Computed values

α-cristobalite SiO2(101) with 4.9 Si-H per nm², etch step (*O)3SiH + HCl(g) → (*O)2SiHCl + *OH (HCl breaking the Si-O back bond), simulation cell of 1.63 nm² by r2SCAN+rVV10 -> E_HOMO − E_vac of the slab before reaction -8.13 eV, LUMO level of the slab before the etch step (E_vac = 0) -0.74 eV, difference in outward supercell dipole between the transition state and the starting surface (TS minus surface) -0.34 e Å
Si(111), with one H on each top Si atom, etch step (*Si)GeBr3 + H2O(g) → *SiH + GeBr3(OH)(g) (H2O breaking the last Ge-Si back bond), 1.15 nm² cell by r2SCAN+rVV10 (remark: its k-points omit Γ, so the gap may be too wide) -> E_HOMO − E_vac of the slab before reaction -5.66 eV, LUMO level of the slab before the etch step (E_vac = 0) -4.23 eV, highest occupied energy level of the slab relative to vacuum after the reaction step and removal of any gaseous product -5.05 eV